{"formula": "Mg3Pt2Au", "sg": "No. 123", "xc": "PBEsol", "formation energy [eV atom⁻¹]": -0.74}
{"formula": "MgGa2S3Te", "sg": "No. 1", "xc": "PBEsol+D3(BJ)", "remark": "doubtful: it includes the strain energy of another functional's geometry", "formation energy [eV atom⁻¹]": -0.82}
{"formula": "TlGa4AlSb6", "sg": "No. 156", "xc": "r2SCAN", "formation energy [eV atom⁻¹]": -0.16}
{"formula": "CsNaPdH2", "sg": "No. 107", "case": "ε_biax = -1.5% in the (001) plane", "xc": "MACE-MPA-0 (machine-learned potential)", "V/N [Å^3/atom]": 22.2}
{"formula": "Cd2Zn3S3Se2", "sg": "R3m", "xc": "r2SCAN", "min. optical phonon freq. at Γ (imag. as negative) [cm⁻¹]": 30.05, "Tr(κ_L)/3 at 300 K [W m-1 K-1]": 5.375, "lattice thermal conductivity perpendicular to the c axis at 300 K [W m-1 K-1]": 6.097, "isotropic average of the lattice thermal conductivity tensor at 300 K in the absence of isotopic disorder [W m-1 K-1]": 5.505}
{"formula": "TiZn2Si", "sg": "No. 123", "case": "(001)-plane biaxial strain: +2%, cell clamped out of plane", "xc": "PBEsol", "density of states within about 0.2 eV of the Fermi energy [states/eV per atom]": 0.313, "mean Fermi speed [10⁵ m/s]": 6.106, "strain-induced change in total energy [meV/atom]": 10.05, "⟨σ_∥⟩ (tension positive) [GPa]": 5.896}
{"formula": "BeHg3S4", "sg": "No. 121", "xc": "PET-OMat-S+D3(BJ) (machine-learned potential)", "V/N [Å^3/atom]": 22.2}
{"formula": "BaSrAgBi", "sg": "F-43m", "xc": "PBEsol", "bulk modulus [GPa]": 33}
{"formula": "In3Al2Sb2As3", "sg": "No. 160", "case": "under uniaxial strain of +2% in the [1-100] direction", "xc": "r2SCAN0+SOC", "V/N [Å^3/atom]": 28.5}
{"formula": "Pt2NiGa", "sg": "No. 123", "xc": "PBEsol", "V/N [Å^3/atom]": 13.5}
{"formula": "VMn2", "sg": "No. 139", "xc": "MS-B86bl", "V/N [Å^3/atom]": 11.3}
{"formula": "TiFeB2", "sg": "No. 38", "xc": "r2SCAN", "min. optical phonon freq. at Γ (imag. as negative) [cm⁻¹]": 240.4}
{"formula": "Ga2CO", "sg": "R-3m", "xc": "MACE-MPA-0 (machine-learned potential)", "formation energy [eV atom⁻¹]": -0.37}
{"formula": "In2Ga3P3Bi2", "sg": "R3m", "xc": "r2SCAN+SOC", "formation energy [eV atom⁻¹]": -0.15}
{"formula": "VRhSb", "sg": "F-43m", "xc": "r2SCAN", "V/N [Å^3/atom]": 18.4}
{"formula": "YRhNiB2C", "sg": "No. 119", "xc": "HSE12s", "density of states within about 0.2 eV of the Fermi energy [states/eV per atom]": 0.169}